Simulation summary

* K2C4N4IBr in C2/m: PBE0+SOC (remark: doubtful: it includes the strain energy of another functional's geometry) enthalpy of mixing ΔH_mix from the C2/m end members KC2N2I and KC2N2Br 0.690 meV/atom